{"compound": "indium gallium zinc oxide (InGaZnO4)", "space_group": "P2/m", "system": "Mg_Zn-N_O complex, cation-ordered model, O sublattice site surrounded by 2 Ga + 2 Zn at 1.99 Å on average, spin moment 2 μB at charge +3 and 1 μB at charge +2, higher-energy local minimum at charge +3", "method": "HSE", "remark": "one charge is never the lowest (negative U); the pair isn't bound at some charges; such energies were too low in their lab check", "vertical emission energy for radiative electron capture at charge state +3 [eV]": 0.70, "vertical optical transition energy for hole ionization at q = +3 [eV]": 2.32}
{"compound": "baddeleyite-type hafnium(IV) oxide", "system": "Ba_Hf-V_O complex, oxygen site having 3 hafnium neighbours, mean distance 2.08 Å, excess of spin-up over spin-down worth 1 μB at charge -1 and 0 μB at charge -2", "method": "r²SCAN", "remark": "the host also self-traps holes; such energies were too low in their lab check", "Eem for hole capture at q = -2 (vertical, if radiative) [eV]": 3.55}
{"compound": "monoclinic zirconium(IV) oxide", "system": "vanadium incorporated on the Zr sublattice, μ_tot(q = 0) = 1 μB, μ_tot(q = -1) = 2 μB", "method": "DD-r²SCAN", "remark": "such values missed their lab check", "vertical emission energy for radiative electron capture at charge state 0 [eV]": 1.83, "vertical optical transition energy for electron ionization at q = -1 [eV]": 4.48}
{"compound": "hexagonal lanthanum sesquioxide", "system": "point defect N_O, μ_tot(q = 0) = 1 μB, μ_tot(q = -1) = 0 μB", "method": "r²SCAN", "remark": "such energies were too low in their lab check", "vertical emission energy for radiative electron capture at charge state 0 [eV]": 1.80, "vertical optical transition energy for electron ionization at q = -1 [eV]": 3.41}
{"compound": "theta-aluminum(III) oxide", "system": "point defect V_Al, Al site with 4 O ligands, mean bond length 1.77 Å, net spin moment 2 μB when the charge is -1 and 1 μB when it is -2, metastable geometry at charge -2", "method": "HISS", "remark": "such values missed their lab check", "vertical emission energy for radiative electron capture at charge state -1 [eV]": 3.12, "vertical optical transition energy for electron ionization at q = -2 [eV]": 6.32, "Eem for hole capture at q = -2 (vertical, if radiative) [eV]": 1.52, "vertical optical transition energy for hole ionization at q = -1 [eV]": 4.72}
{"compound": "β-gallium sesquioxide", "space_group": "C2/m", "system": "Ti_Ga-V_O complex, 6 O around the Ga site (mean 2.00 Å) and 3 Ga around the O site (mean 1.87 Å), M = 0 μ_B for charge +1, 1 μ_B for charge 0", "method": "r²SCAN", "remark": "the pair isn't bound at some charges; the host also self-traps holes; such energies were too low in their lab check", "Eem for hole capture at q = 0 (vertical, if radiative) [eV]": 1.72}
{"compound": "aluminium nitride (AlN)", "system": "point defect Ta_Al, μ_tot(q = +2) = 0 μB, μ_tot(q = +1) = 1 μB", "method": "r²SCAN", "remark": "such energies were too low in their lab check", "vertical emission energy for radiative electron capture at charge state +2 [eV]": 1.28, "vertical optical transition energy for electron ionization at q = +1 [eV]": 2.87, "Eem for hole capture at q = +1 (vertical, if radiative) [eV]": 2.03, "vertical optical transition energy for hole ionization at q = +2 [eV]": 3.63}
{"compound": "gallium monoarsenide (GaAs)", "system": "point defect Ti_i, μ_tot(q = +2) = 2 μB, μ_tot(q = +1) = 3 μB", "method": "DD-r²SCAN", "remark": "such values missed their lab check", "vertical emission energy for radiative electron capture at charge state +2 [eV]": 0.73, "vertical optical transition energy for electron ionization at q = +1 [eV]": 0.95, "Eem for hole capture at q = +1 (vertical, if radiative) [eV]": 0.39, "vertical optical transition energy for hole ionization at q = +2 [eV]": 0.62}
{"compound": "4H-carborundum", "system": "P_Si-V_Si complex, h and k Si sites, moment 3 μB for q = 0 and 2 μB for q = -1, metastable structure for q = -1", "method": "HSE", "remark": "the spin is unsure; such energies were too low in their lab check", "vertical emission energy for radiative electron capture at charge state 0 [eV]": 1.05, "vertical optical transition energy for electron ionization at q = -1 [eV]": 1.61, "Eem for hole capture at q = -1 (vertical, if radiative) [eV]": 1.53, "vertical optical transition energy for hole ionization at q = 0 [eV]": 2.09}
{"compound": "rutile titanium(IV) oxide", "space_group": "P42/mnm", "system": "point defect Hg_Ti, μ_tot(q = -1) = 1 μB, μ_tot(q = -2) = 0 μB", "method": "r²SCAN", "remark": "one charge is never the lowest (negative U); depends on the cell's size; such energies were too low in their lab check", "vertical emission energy for radiative electron capture at charge state -1 [eV]": 1.16}
{"compound": "gallium mononitride (GaN)", "system": "Fe_Ga-V_Ga complex, spin magnetic moments of 6 and 5 μB in charge states -2 and -3, respectively, metastable in charge state -3", "method": "DD-r²SCAN", "remark": "the spin is unsure; such values missed their lab check", "vertical emission energy for radiative electron capture at charge state -2 [eV]": 0.51, "vertical optical transition energy for electron ionization at q = -3 [eV]": 1.80, "Eem for hole capture at q = -3 (vertical, if radiative) [eV]": 1.89, "vertical optical transition energy for hole ionization at q = -2 [eV]": 3.18}
{"compound": "bixbyite diindium trioxide", "system": "Zn_In-V_In complex, first In site 6-coordinate by O, mean 2.18 Å, second In site 6-coordinate by O, mean 2.19 Å, spin-only moments 4 μB (charge +2) and 3 μB (charge +1)", "method": "r²SCAN", "remark": "the same atoms are lower as another defect; the spin is unsure; one charge would lose its carrier to a band; such energies were too low in their lab check", "vertical emission energy for radiative electron capture at charge state +2 [eV]": 1.48}